DFT results

## Nb₃AuB₄ (P6̄m2)
PBEsol with the coupling to phonons results
Sommerfeld coefficient γ: 14.81 mJ/(mol K²)

## CsAl(CO₃)₂ (R3̄m)
HSE06 results
calculated band gap: 5.30 eV

## SrAl₂Se₄ (Cccm)
r2SCAN with independent particles and G0W0's gap results
electronic permittivity by independent particles: 4.72
Abbe number: 23.4
spread of the onset of absorption between polarisations: 0.10 eV
absorption coefficient at 230 nm: 9.62 per μm

## PbPo (Fm3̄m)
r2SCAN+rVV10 results
calculated least direct gap: 0.57 eV